Task: estimate the transition-state theory on rev-vdW-DF2//r²SCAN+rVV10 (no better than guessing on published processes) result for the initial uptake of tricarbonyl(trimethylenemethane)ruthenium after the inhibitor (dimethylamino)trimethylsilane (100 Pa; a layer with a one-molecule gap in each cell wherever it stays) on bare Pt(111) vs. a-SiO2 (4.1 OH/nm²) (precursor gas at 10 Pa) (remark: this method missed its lab check on sticking probabilities; first steps on ideal surfaces, not a film's selectivity; one patch of a glass that a learned potential made; the limits are for a further step that takes 1 s or no time; the reference surface relaxed to a lower form; the slab has a lower form; this approach missed its lab check on selectivity; uptake on Pt(111) may be too high; uptake on SiO2 is rough).
Answer: log10 uptake-rate ratio, Pt(111) over SiO2, at 250 °C (lower bound) 16.8 and upper estimate of log10 of the uptake rate on Pt(111) relative to SiO2 at 250 °C 19.3